First-principles data

Crystal	System	Method	Remark	Nuclear quadrupole coupling constant C_Q of ¹⁷O [MHz]
low-density a-InGaZnO4 (ρ = 5.24 g/cm³)	O atom (bonded to 2 In, 1 Ga and 1 Zn; 3.21 Å from the defect) at interstitial H (charge -1; as a hydroxyl; nearest metals Zn at 2.6 Å, In at 2.7 Å, In at 2.7 Å, Ga at 3.0 Å and Ga at 3.3 Å)	HSE06 on r2SCAN geometries	such values missed their lab check; a learned potential made the glass; metals trap two of the electrons, and in HSE06 such forms are almost never as stable as charge +1; includes a lasting rearrangement of the glass	4.02